DFT-HSE06 run on ZrIr2(001) [I41/amd], t_film = 12.3 Å finished: electron work function = 4.59 eV